Computed values

According to SevenNet-l3i5 (machine-learned potential), dicobalt arsenide in I4/mmm has a formation energy from the elements of -0.07 eV/atom. Experimentally, Co2As (phase not stated) has a formation enthalpy of -13.5 kcal/mol, or -0.195 eV/atom (298 K). At the vdW-DF3-opt1 level, SrAuSn2 in Cmcm shows a density of states N(E) averaged over approximately EF ± 0.2 eV of 0.364 states/eV per atom. At the MACE-MPA-0 (machine-learned potential) level, PtNi2Ge in I-4m2 shows a formation energy from the elements of -0.26 eV/atom. According to MACE-MPA-0 (machine-learned potential), CdZr3N in Cmcm has a mean atomic volume of 18.4 A^3/atom.